{"formula": "β-gallium oxide", "case": "Ga 2p3/2 core level", "xc": "HSE06", "electron binding energy with the valence band edge Ev taken as zero [eV]": 1111.87}
{"formula": "CuSc5Se8", "sg": "F-43m", "case": "Cu 2p3/2 core level", "xc": "HSE06", "electron binding energy with the valence band edge Ev taken as zero [eV]": 928.94}
{"formula": "InAlP2", "sg": "I-42d", "case": "In 3d5/2 core level", "xc": "HSE06", "electron binding energy with the valence band edge Ev taken as zero [eV]": 440.89}
{"formula": "orthorhombic AgO3TeTl", "sg": "Iba2", "case": "Te 3d5/2 core level", "xc": "HSE06", "electron binding energy with the valence band edge Ev taken as zero [eV]": 570.89}
{"formula": "wolframite-type ScNbO4", "sg": "P2/c", "case": "O 1s core level, reference: IrO2, in space group 136", "xc": "r2SCAN", "electron binding energy with the valence band edge Ev taken as zero [eV]": 527.60, "core-level shift (CLS) [eV]": -2.40, "core-level shift in the initial-state approximation [eV]": -3.73, "final-state part of the XPS binding energy shift [eV]": 1.34}
{"formula": "tetragonal cupric oxide", "sg": "P4_2/mmc", "case": "O 1s core level, reference: IrO2, in space group 136", "xc": "r2SCAN", "electron binding energy with the valence band edge Ev taken as zero [eV]": 529.46, "core-level shift (CLS) [eV]": -0.54, "core-level shift in the initial-state approximation [eV]": -1.03, "final-state part of the XPS binding energy shift [eV]": 0.49}
{"formula": "cubic CdMg3Te4", "sg": "P-43m", "case": "Cd 3d5/2 core level", "xc": "HSE06", "electron binding energy with the valence band edge Ev taken as zero [eV]": 401.84}
{"formula": "Na4PuO4(OH)3·2H2O", "sg": "P-1", "case": "O 1s core level", "xc": "HSE06", "electron binding energy with the valence band edge Ev taken as zero [eV]": 527.55}
{"formula": "molybdenum trioxide-II", "sg": "P2_1/m", "case": "Mo 3d5/2 core level", "xc": "HSE06", "electron binding energy with the valence band edge Ev taken as zero [eV]": 228.75}
{"formula": "FeSi-type ruthenium monosilicide", "sg": "P2_13", "case": "Si 2p3/2 core level", "xc": "HSE06", "electron binding energy with the valence band edge Ev taken as zero [eV]": 99.61}
{"formula": "magnetoplumbite-type calcium hexaaluminate", "case": "Al 2p core level, reference: aluminium, in space group 225", "xc": "r2SCAN", "electron binding energy with the valence band edge Ev taken as zero [eV]": 72.56, "core-level shift (CLS) [eV]": -0.14, "core-level shift in the initial-state approximation [eV]": -2.65, "final-state part of the XPS binding energy shift [eV]": 2.51}
{"formula": "monoclinic MoO6Sr2Yb", "sg": "P2_1/c", "case": "Mo 3d5/2 core level", "xc": "r2SCAN+U", "electron binding energy with the valence band edge Ev taken as zero [eV]": 230.06}